Simulation summary

indium monotelluride (Fm-3m), Sn_In, 1 in every 16 substituted by HSE06 hybrid DFT → DOS within ~0.4 eV of E_F 0.398 states/eV per atom
ilmenite nickel titanate (R-3), Pt_Ti, 1 in every 8 substituted by PBEsol+DMFT → largest long-lived d-shell local moment in the paramagnetic state 1.870 μB, maximum short-time (τ = 0) d-shell moment 1.907 μB
antifluorite magnesium germanide, Lu_Mg, 1 in every 32 substituted by DFT (PBEsol) → substitution energy E_sub -0.34 eV
LaSnSe (I4/mmm), (100) surface, 8.4 Å film by r²SCAN+SOC → calculated bandgap energy 0.00 eV
pyrite lithium superoxide by BEEF-vdW → DOS within ~0.4 eV of E_F 1.307 states/eV per atom
InAl4As2Sb3 (R3m), S_As (site 1 of 2), 12.5% S substitution by HSE06 hybrid DFT (remark: doubtful) → net spin magnetization integrated over the cell 0.000 μB, maximum local spin moment 0.027 μB
Y2PbTe4 (C2/m) by HSE06 hybrid DFT → calculated bandgap energy 1.14 eV
Fr2Ag4Cu2TeS3 (Cm) by DFT (PBEsol) → formation enthalpy -0.38 eV per atom
BaZnAl3 (I4mm) by DFT (PBEsol) → DOS within ~0.4 eV of E_F 0.339 states/eV per atom
Zr3S3Se2Te (Cm) by DFT-LDA → calculated bandgap energy 0.00 eV
vanadium diselenide (R3m), sheet, layer count 3 by r²SCAN+rVV10 → magnetization M 0.33 Bohr magnetons per atom
TeSe2 (R-3m), sheet, layer count 5 by rVV10 → conduction band minimum below the vacuum level 5.59 eV
Ga2Al5N7 (C2/m), C_N (next to 4 Al and 2 Ga), 1 in every 21 substituted by r2SCAN meta-GGA → lattice parameter a 9.195 Å, cell parameter along the b axis 4.105 Å, lattice parameter c 6.481 Å, avg. dopant–NN distance (6 neighbors) 2.065 Å, atomic volume change ΔΩ/Ω_0 0.865 %
Fe3Ga, (10-10) film, ~13 Å thick by HSE06 hybrid DFT → calculated bandgap energy 0.00 eV
ScRhNiZn (F-43m), Co_Ni, 1 in every 8 substituted by HSE06 hybrid DFT → substitution energy E_sub 0.64 eV
YCd3 (Immm) by SCAN+rVV10 → calculated bandgap energy 0.00 eV
TaTi5C4Si2 (P-3m1), substitutional vanadium on the titanium site (site 1 of 3), 1 in every 20 substituted by r²SCAN+SOC (remark: doubtful: it includes the strain energy of another functional's geometry) → substitution energy E_sub 0.65 eV
WAl5 (P6322), La_W, 25% La substitution by DFT (PBEsol) → DOS within ~0.4 eV of E_F 0.323 states/eV per atom
RuRhCoAl3 (P3m1) by r2SCAN meta-GGA → lattice parameter a 4.145 Å, lattice parameter c 5.084 Å, D_calc 7.548 g cm⁻³, mean nearest-neighbour distance 2.506 Å, min. internuclear distance 2.493 Å
CaPtAl (Pnma), (100) surface, 7.1 Å film by r²SCAN+D3(BJ)-ATM+SOC (remark: doubtful: it includes the strain energy of another functional's geometry) → surface energy γ 1.48 J m⁻²
(11-20) Co3Pd2Ni3 surface (R3m), 6.4 Å thick film by N12 → magnetization M 0.95 Bohr magnetons per atom
(11-20) CoAg2Cu surface (R3m), 5.4 Å thick film by r2SCAN meta-GGA → surface energy γ 1.20 J m⁻²
Mg6InBi5 (P-1) by DFT (PBEsol) → formation enthalpy -0.13 eV per atom
BaIrCu (C2/m), La_Ba, 1 in every 12 substituted by r2SCAN meta-GGA → DOS within ~0.4 eV of E_F 0.458 states/eV per atom